DFT results

## CsIr3Rb2S6 (space group #8), +2% equibiaxial strain in (001), other strain components zero
HSE results
mean distance to the nearest neighbour: 2.640 Å
shortest distance from Ir to its first shell of neighbours: 2.414 Å
longest distance from Ir to its first shell of neighbours: 2.448 Å

## SiTi (space group #123), cell parameters taken from TiAl
r²SCAN results
mean distance to the nearest neighbour: 2.816 Å
mean distance from the Si site to its 12 nearest neighbours: 2.832 Å